Simulation summary

* two-step Ir-on-Ir(211) thermal ALD (pulse order [CpIr(CO)2] → H2), doses: 10 Pa for 2 s then 100 Pa for 10 s, with 5 s purges: a mean-field microkinetic model on rev-vdW-DF2 (worse than guessing on published processes) (remark: this model missed its lab check; every site acts as a step edge in the model; the precursor already loosens a ligand as it lands; the model has no sink for the precursor's carbon, so any that stays limits growth; the precursor may go on decomposing, so the real window may end far lower; the film may be impure; by-products leave only because the model's crowding weakens their binding) lower bound of the atomic layer deposition temperature window, scanned over 50–400 °C 75 °C
* amorphous Al2O3 surface with OH at an areal density of 7.2 nm⁻², surface Al atom (bonded to 5 O, and to Br of the adsorbate; 2.0 Å below the adsorbate-free surface's top heavy atom) beside intact adsorbed HfBr4, surface coverage 0.90 nm⁻²: PBEsol ΔSCF on r²SCAN+rVV10 geometries (remark: its lab check passed, but had no case like this; one small patch, and a learned potential made the glass; the surface is metastable, as it has a lower form; its calibration, in a metal, may not carry over; a bond of the surface opens) Al 2p3/2 core-electron binding energy (CEBE) from the adsorbate-free substrate's vacuum level on a scale anchored to one measured line 79.40 eV
* a-TiO2 slab with 4.1 surface OH per nm², reaction Ru(tmm)(CO)3 → Ru(tmm)(CO)2* + CO (Ru(tmm)(CO)3 = tricarbonyl(trimethylenemethane)ruthenium) at a full inhibitor layer of aniline (bound by aniline + OH* → C6H6N* + H2O; 2.7 per nm²), cell footprint 1.46 nm²: optB88-vdW//r²SCAN+rVV10 (remark: not checked against measurements; from a constrained structure, not a true saddle; one patch of a glass that a learned potential made) transition-state energy referenced to the reactants at infinite separation 0.54 eV, activation energy Ea referenced to the adsorbed state 1.63 eV, transition-state destabilization by the inhibitor (positive if raised), inhibited minus uninhibited surface at their respective best sites -0.18 eV
* first intermediate in the aqueous cleavage of the Si-N bond of Si(NH2)2-NH in the ring Si(NH2)2NH(SiH2NH)2 (a cluster model of silicon nitride) by HF with H3O⁺, 3 further explicit waters, etchant at 1 mol/L, its parts already together, associative path; at this point: adduct: ωB97M-V/SMD//B3LYP-D4 Si–N(leaving group) Wiberg bond index 0.74, net atomic charge of the silicon centre from intrinsic atomic orbitals 1.80 e, IAO atomic charge on the departing N atom -1.19 e, Si–F Wiberg index for the newly created bond 0.60
* a-SiO2 slab with 4.1 surface OH per nm², triisobutylaluminium adsorbed, cell footprint 1.45 nm²: transition-state theory on ωB97M-V//r²SCAN+rVV10 (remark: not checked against measurements; one patch of a glass that a learned potential made; the slab has a lower form) kB T² d ln k_des/dT for molecular desorption at 250 °C 1.43 eV, log10(k_des/s⁻¹) for molecular desorption at 150 °C 2.5, log10(k_des/s⁻¹) for molecular desorption at 250 °C 5.8, log10(k_des/s⁻¹) for molecular desorption at 350 °C 7.9, log10(k_des/s⁻¹) for molecular desorption at 450 °C 9.5
* the gas-phase dissociative ionization e⁻ + GeF2Br2 → GeFBr2⁺ + F + 2 e⁻: CCSD(T)//ωB97X-D3(BJ) (remark: not checked against measurements) 0 K thermochemical limit for the reaction 13.68 eV
* Si, interstitial Ni atom, charge state q = 0: HSE06 (partly with r²SCAN force constants) + T-matrix and Boltzmann transport (remark: the same calculation in r2SCAN missed its lab check; rough, as an atom is too loosely held to be harmonic) defect concentration giving ΔκL/κL,0 = −10% at 300 K 5.3e+18 cm^-3, defect concentration giving ΔκL/κL,0 = −50% at 300 K 8.3e+19 cm^-3
* vitreous HfO2, one Ar atom, diffusion bottleneck of a single cell, in an Hf5O5 ring, centered 1.35 Å from the closest atom of the guest-free glass, closest contact d(Ar–O) = 2.39 Å: transition-state theory on r²SCAN+rVV10 (remark: not checked against measurements; a learned potential made the glass; bonds of the glass change; a lower path may be missing; uncertain by an order of magnitude or more; a real film may be far more permeable) log₁₀[P/(mol m⁻¹ s⁻¹ Pa⁻¹)] (that cell, dilute gas, 25 °C) -130.9, log₁₀[P/(mol m⁻¹ s⁻¹ Pa⁻¹)] (that cell, dilute gas, 200 °C) -87.9, log₁₀[P/(mol m⁻¹ s⁻¹ Pa⁻¹)] (that cell, dilute gas, 400 °C) -66.1
* bare (0001) face of ruthenium, RuO4 adsorbed on a full inhibitor layer of trimethylamine (bound by NMe3 → C3H8N* + ½ H2; 3.2 per nm²), cell footprint 1.57 nm²: transition-state theory on optB88-vdW//r²SCAN+rVV10 (remark: not checked against measurements; with estimated vibrations) kB T² d ln k_des/dT for molecular desorption at 250 °C 3.88 eV, log10(k_des/s⁻¹) for molecular desorption at 150 °C -28.6, log10(k_des/s⁻¹) for molecular desorption at 250 °C -19.7, log10(k_des/s⁻¹) for molecular desorption at 350 °C -13.7
* unsupported 5-cation-layer Hf0.5Zr0.5O2 (101) slab cleaved from the tetragonal P42/nmc phase, Miller indices referred to a 3.6 × 3.6 × 5.2 Å cell, alternating Hf and Zr planes, 5 H2O adsorbed per 45 Å² cell on each surface: r²SCAN+rVV10 (remark: not checked against measurements; some molecules are loosely bound and turn easily; sensitive to the arrangement of H) mean d(M–O_3c) on the lower-E_vac face 2.08 Å, average net charge from Bader partitioning for oxygen bonded to 3 cations at the surface with the lower vacuum energy level -1.29 e, mean d(M–O_4c) on the lower-E_vac face 2.24 Å, average net charge from Bader partitioning for oxygen bonded to 4 cations at the surface with the lower vacuum energy level -1.33 e, ⟨d(OH–cation)⟩ for OH bound to 1 cation (lower-vacuum-level surface) 2.13 Å, average Bader charge of OH bonded to 1 cation on the surface with the lower vacuum level -0.70 e
* 2H-WSe2, N incorporated on the Se sublattice neighboring O incorporated on the Se sublattice, 2H polytype, at the measured lattice, charge -1, atom: W with 1 N at 2.02 Å, 1 O at 2.09 Å and 4 Se at 2.54 to 2.55 Å, 2.0 Å from the defect: r²SCAN ΔSCF (remark: such values missed their lab check, which had only other elements) binding-energy shift of the W 4f photoemission peak from its position in the defect-free material -0.07 eV, W 4f initial-state CLS vs. defect-free bulk -0.15 eV, final-state contribution to the W 4f core-level shift relative to the perfect crystal 0.08 eV
* ZnInGaO4 (R3m), Sn on In's site, ordered model, charge +1, no free-carrier scattering, averaged over directions: HSE06 (partly with r²SCAN force constants) + T-matrix and Boltzmann transport (remark: the same calculation in r2SCAN missed its lab check on dopants that give free carriers; the defect's scattering is probably a little low; the real, disordered material conducts heat much less well) kL (300 K, defect conc. 1e17 cm⁻³) 25.4 W m-1 K-1, lattice thermal conductivity at 300 K for a defect concentration of 1 × 10¹⁸ cm⁻³ 25.4 W m-1 K-1, lattice heat conductivity for 1 × 10¹⁹ defects per cubic centimeter at 300 K 25.3 W m-1 K-1, lattice contribution to the thermal conductivity at 300 K with 1 × 10²⁰ defects per cm³ 24.7 W m-1 K-1, κ_lat(300 K) at a defect concentration of 1×10²¹ cm⁻³ 21.1 W m-1 K-1